crystal; symmetry; system; functional; formation energy E_f [eV]
MgCd5Se2Te4; #156; neutral V_Se defect (site 1 of 2), 36 atoms per supercell, pure elements as reference; r2SCAN meta-GGA; 3.3